DFT-r2SCAN run on platinum (Fm-3m), O_i diffusion, highest-energy TS for 3D migration, O neighbors: 4 Pt (remark: run without spin, though r2SCAN would give the crystal moments) finished: lower local-mode energy ħω_⊥ of oxygen transverse to the path (frozen host) = 50 meV, vibrational quantum of O for the higher of two modes orthogonal to the reaction coordinate (rigid host) = 73 meV
DFT-r2SCAN run on titanium diboride (P6/mmm), oxygen trapped by the titanium vacancy, O in 2-fold B coordination finished: smallest ħω of the three localized O modes in a rigid host lattice = 57 meV, O LVM energy (middle of 3 modes, fixed host) = 67 meV, energy of the highest of the three local vibrational modes of O in a frozen host lattice = 78 meV
RPBE run on cobalt metal (Fm-3m), O at an interstitial site, ferromagnetic phase, O at its ground-state site, 6 Co in its first shell finished: smallest ħω of the three localized O modes in a rigid host lattice = 51 meV, O LVM energy (middle of 3 modes, fixed host) = 51 meV, energy of the highest of the three local vibrational modes of O in a frozen host lattice = 51 meV
DFT-r2SCAN run on Zr (P63/mmc), O trapped at a vacancy, O next to 5 Zr finished: smallest ħω of the three localized O modes in a rigid host lattice = 45 meV, O LVM energy (middle of 3 modes, fixed host) = 50 meV, energy of the highest of the three local vibrational modes of O in a frozen host lattice = 52 meV
DFT-r2SCAN run on Ir (Fm-3m), O migration by the interstitial mechanism, at the highest saddle for diffusion in three dimensions, O next to 6 Ir finished: lower local-mode energy ħω_⊥ of oxygen transverse to the path (frozen host) = 77 meV, vibrational quantum of O for the higher of two modes orthogonal to the reaction coordinate (rigid host) = 77 meV
DFT-r2SCAN run on PtAl2 (Fm-3m), interstitial O, most stable site, O next to 2 Al and 1 Pt finished: smallest ħω of the three localized O modes in a rigid host lattice = 13 meV, O LVM energy (middle of 3 modes, fixed host) = 48 meV, energy of the highest of the three local vibrational modes of O in a frozen host lattice = 96 meV
RPBE run on nickel (Fm-3m), O_i diffusion, ferromagnetic phase, highest saddle-point configuration of the 3D diffusion pathway, 4 Ni in the first shell of O finished: lower local-mode energy ħω_⊥ of oxygen transverse to the path (frozen host) = 69 meV, vibrational quantum of O for the higher of two modes orthogonal to the reaction coordinate (rigid host) = 70 meV
DFT-r2SCAN run on pentatitanium trisilicide (P6_3/mcm), oxygen trapped by the titanium vacancy, most stable of the nonequivalent Ti vacancy sites, O neighboring 5 Ti finished: smallest ħω of the three localized O modes in a rigid host lattice = 45 meV, O LVM energy (middle of 3 modes, fixed host) = 48 meV, energy of the highest of the three local vibrational modes of O in a frozen host lattice = 51 meV
DFT-r2SCAN run on purple gold (Fm-3m), oxygen trapped by the aluminum vacancy, 3-fold Al-coordinated O, one Au atom transferred from the Au to the Al sublattice finished: smallest ħω of the three localized O modes in a rigid host lattice = 30 meV, O LVM energy (middle of 3 modes, fixed host) = 60 meV, energy of the highest of the three local vibrational modes of O in a frozen host lattice = 61 meV
DFT-r2SCAN run on dititanium nitride (P4_2/mnm), oxygen trapped by the titanium vacancy, O with 5 Ti and 2 N neighbors finished: smallest ħω of the three localized O modes in a rigid host lattice = 41 meV, O LVM energy (middle of 3 modes, fixed host) = 54 meV, energy of the highest of the three local vibrational modes of O in a frozen host lattice = 64 meV
DFT-r2SCAN run on titanium disilicide (Fddd), O_i diffusion, a < b < c setting, highest TS for (010) in-plane diffusion, O coordination 2 Si + 1 Ti finished: lower local-mode energy ħω_⊥ of oxygen transverse to the path (frozen host) = 33 meV, vibrational quantum of O for the higher of two modes orthogonal to the reaction coordinate (rigid host) = 88 meV
DFT-r2SCAN run on NbAl3 (I4/mmm), O migration by the interstitial mechanism, at the highest saddle for diffusion in three dimensions, O next to 3 Al and 2 Nb finished: lower local-mode energy ħω_⊥ of oxygen transverse to the path (frozen host) = 74 meV, vibrational quantum of O for the higher of two modes orthogonal to the reaction coordinate (rigid host) = 74 meV